First-principles data

According to DFT-HSE06, Fe3RbP3O8F6 [C2/c] has a maximum absolute local magnetic moment on Fe (atomic-sphere integration) of 3.46 μB. At the r2SCAN+SOC level, C15H11N3O3 [Cc] shows a magnitude of the valence-band spin splitting of 0.00 meV and a spin-splitting energy ΔE (CB) of 0.00 meV.